Calculations on the (01-11) surface of ZrCu2P2 [P-3m1] with RPBE yield an adsorption energy of H by RPBE of 0.75 eV, an adsorption energy of OH by RPBE of -0.47 eV and an adsorption energy of H less that of OH by RPBE of 1.22 eV.
Calculations on a (211)-oriented orthorhombic W<sub>2</sub>CoB<sub>2</sub> surface [No. 71] with RPBE yield an adsorption energy of H by RPBE of -0.61 eV, an adsorption energy of S by RPBE of -2.20 eV and an adsorption energy of H less that of S by RPBE of 1.59 eV.
Calculations on the (001) surface of Mg2Cu [Fddd] with RPBE yield an adsorption energy of H by RPBE of -0.15 eV.
Calculations on a (114)-oriented orthorhombic La<sub>3</sub>Au<sub>4</sub>Ge<sub>4</sub> surface [No. 71] with RPBE yield an adsorption energy of H by RPBE of -0.13 eV.
With RPBE, we obtain for the (010) surface of PdP2 [C2/c] an adsorption energy of H by RPBE of -0.33 eV, an adsorption energy of S by RPBE of -0.29 eV and an adsorption energy of H less that of S by RPBE of -0.04 eV.
With RPBE, we obtain for a (100)-oriented tetragonal ThRhGeSi<sub>2</sub> surface [No. 107] an adsorption energy of H by RPBE of 0.15 eV, an adsorption energy of CH3 by RPBE of 0.79 eV and an adsorption energy of H less that of CH3 by RPBE of -0.64 eV.
With RPBE, we obtain for a (0001)-oriented rhombohedral ThU<sub>3</sub>Al<sub>8</sub> surface [No. 160] an adsorption energy of H by RPBE of -0.38 eV.
Calculations on a (001)-oriented tetragonal PrNiGe surface [No. 129] with RPBE yield an adsorption energy of H by RPBE of 0.02 eV, an adsorption energy of O by RPBE of -0.68 eV and an adsorption energy of H less that of O by RPBE of 0.69 eV.
With RPBE, we obtain for the (001) surface of BaLa3Pr2Ni6 [P21/m] an adsorption energy of H by RPBE of -0.54 eV.
With RPBE, we obtain for a (101)-oriented orthorhombic ScCuSi surface [No. 62] an adsorption energy of H by RPBE of -0.67 eV, an adsorption energy of C by RPBE of 2.07 eV and an adsorption energy of H less that of C by RPBE of -2.74 eV.
With RPBE, we obtain for a (0001)-oriented trigonal ScIr<sub>4</sub>In<sub>4</sub> surface [No. 164] an adsorption energy of H by RPBE of -0.31 eV, an adsorption energy of CH3 by RPBE of 1.04 eV and an adsorption energy of H less that of CH3 by RPBE of -1.35 eV.
Calculations on the (211) surface of ScNi4As2 [P42/mnm] with RPBE yield an adsorption energy of H by RPBE of -0.54 eV, an adsorption energy of CH3 by RPBE of 0.65 eV and an adsorption energy of H less that of CH3 by RPBE of -1.19 eV.
With RPBE, we obtain for a (0001)-oriented trigonal Li<sub>2</sub>Lu<sub>2</sub>Cu<sub>2</sub>P<sub>3</sub> surface [No. 164] an adsorption energy of H by RPBE of 0.00 eV.
Calculations on a (001)-oriented monoclinic Sm<sub>3</sub>Co<sub>2</sub>Ge<sub>4</sub> surface [No. 12] with RPBE yield an adsorption energy of H by RPBE of -0.79 eV, an adsorption energy of CH3 by RPBE of 0.29 eV and an adsorption energy of H less that of CH3 by RPBE of -1.07 eV.
Calculations on the (210) surface of FeNiSi [Pnma] with RPBE yield an adsorption energy of H by RPBE of -0.50 eV, an adsorption energy of CH3 by RPBE of 0.75 eV and an adsorption energy of H less that of CH3 by RPBE of -1.26 eV.
Calculations on a (110)-oriented cubic LaIrSi surface [No. 198] with RPBE yield an adsorption energy of H by RPBE of -0.76 eV, an adsorption energy of CH3 by RPBE of 0.15 eV and an adsorption energy of H less that of CH3 by RPBE of -0.91 eV.
With RPBE, we obtain for the (0001) surface of Cu3Ga [P63/mmc] (remark: relaxed again to a volume 8% larger than its try's) an adsorption energy of H by RPBE of -0.09 eV, an adsorption energy of CH3 by RPBE of 1.36 eV and an adsorption energy of H less that of CH3 by RPBE of -1.46 eV.
With RPBE, we obtain for the (103) surface of NdNiCuSi2 [I-4m2] an adsorption energy of H by RPBE of -0.31 eV, an adsorption energy of N by RPBE of -0.45 eV and an adsorption energy of H less that of N by RPBE of 0.15 eV.
With RPBE, we obtain for a (010)-oriented orthorhombic NbGa<sub>2</sub> surface [No. 63] an adsorption energy of H by RPBE of -0.12 eV, an adsorption energy of N by RPBE of -0.72 eV and an adsorption energy of H less that of N by RPBE of 0.60 eV.
Calculations on a (11-20)-oriented rhombohedral Ni<sub>5</sub>Zn<sub>3</sub>Ge<sub>2</sub> surface [No. 166] with RPBE yield an adsorption energy of H by RPBE of -0.22 eV, an adsorption energy of CH3 by RPBE of 1.23 eV and an adsorption energy of H less that of CH3 by RPBE of -1.45 eV.
With RPBE, we obtain for a (211)-oriented cubic NpSi<sub>3</sub> surface [No. 221] an adsorption energy of H by RPBE of -0.01 eV, an adsorption energy of CO by RPBE of -0.70 eV and an adsorption energy of H less that of CO by RPBE of 0.69 eV.
Calculations on a (100)-oriented cubic ThPt<sub>2</sub> surface [No. 227] with RPBE yield an adsorption energy of H by RPBE of -0.74 eV, an adsorption energy of CH3 by RPBE of -0.06 eV and an adsorption energy of H less that of CH3 by RPBE of -0.68 eV.
Calculations on a (100)-oriented monoclinic ZrNbSnSb surface [No. 4] with RPBE yield an adsorption energy of H by RPBE of -0.32 eV.
Calculations on a (001)-oriented monoclinic Ni<sub>2</sub>Ga surface [No. 10] with RPBE yield an adsorption energy of H by RPBE of -0.15 eV, an adsorption energy of CH3 by RPBE of 1.20 eV and an adsorption energy of H less that of CH3 by RPBE of -1.34 eV.